First-principles data

[GFN1-xTB (tight binding)] PtS (P42/mmc), +0.75% shear strain between [110] and [001] (remark: doubtful: it relaxed to a cell whose proportions differ from the given one's by over 8%): min. optical phonon freq. at Γ (imag. as negative) = 76.00 cm^-1
[DFT (r2SCAN)] ordered LiGaS0.5Te1.5 (C2): min. optical phonon freq. at Γ (imag. as negative) = 60.21 cm^-1, direction-averaged optical dielectric constant = 6.315, static refractive index n(0) averaged over directions = 2.513